Computed values

amorphous InGaZnO4 (cooled at 3 K/ps), In atom (bonded to 6 O; 3.19 Å from the defect) at an O vacancy holding one H (charge -1; as H on metal; the missing O was bonded to 2 Ga and 1 Zn; nearest metals Zn at 1.4 Å, Ga at 1.4 Å, Ga at 2.0 Å, Zn at 3.4 Å and Zn at 3.7 Å) by HSE06 on r2SCAN geometries (remark: such values missed their lab check, which had only other elements; a learned potential made the glass; it may ionize in a larger cell; metals trap two of the electrons, and in HSE06 such forms are almost never as stable as charge +1) => ¹¹⁵In quadrupole coupling C_Q (eQV_zz/h) -134 MHz